Calculated properties

We ran a mean-field microkinetic model on rev-vdW-DF2 (worse than guessing on published processes) on thermal ALD of TiSi2 on Si-terminated C49-TiSi2(021) (axes a < c < b) from Ti(N(CH3)2)4, then SiH3N(CH3)2 (doses: 10 Pa for 2 s then 100 Pa for 10 s, with 5 s purges) (remark: this model missed its lab check; the model has no sink for the precursor's carbon, so any that stays limits growth; no growth of TiSi2, with solid Si3N4 favoured; that may be false, as this functional puts deposition too far uphill) and found that its net per-cycle Si growth at 200 °C is 0.00 atoms/nm², its net per-cycle Ti growth at 200 °C is 0.00 atoms/nm², its net per-cycle Si growth at 300 °C is 0.00 atoms/nm² and its net per-cycle Ti growth at 300 °C is 0.00 atoms/nm².